First-principles data

Crystal	Theory	Remark	log10 of the forward rate constant in s⁻¹ at 200 °C	log10 of the forward rate constant in s⁻¹ at 300 °C	log10 of the forward rate constant in s⁻¹ at 400 °C	300 °C reverse rate constant per site at unit coverages, log10(k/s⁻¹)	log₁₀ of the surface reaction probability per collision from the gas phase at 300 °C
*CF4 → *CF3 + *F over Pt(111)	harmonic transition-state theory on RPBE//rev-vdW-DF2	the program warned about an electronic state	-17.5	-12.3	-8.6	-4.6	-27.9